{"compound": "In6Se3S2", "space_group": "R-3m", "method": "PET-OMat-S (machine-learned potential)", "B0 [GPa]": 35}
{"compound": "SrZrTeO6", "space_group": "P312", "method": "MACE-MPA-0 (machine-learned potential)", "B0 [GPa]": 84}
{"compound": "In2CaI4", "space_group": "C2/m", "method": "DFT-PBEsol", "B0 [GPa]": 12}
{"compound": "Pd6Ta7", "space_group": "R-3m", "method": "DFT-PBEsol", "B0 [GPa]": 234}
{"compound": "RuCr2TiC2", "space_group": "P6_3/mmc", "method": "PET-OMat-S (machine-learned potential)", "B0 [GPa]": 261}
{"compound": "InMn4Ti", "space_group": "F-43m", "method": "DFT (r2SCAN)", "remark": "doubtful", "B0 [GPa]": 86}
{"compound": "Ca2Zn6SiGe", "space_group": "Amm2", "method": "PET-OMat-S (machine-learned potential)", "B0 [GPa]": 60}
{"compound": "In3AuZr4", "space_group": "P4/mmm", "method": "SevenNet-0 (machine-learned potential)", "B0 [GPa]": 103}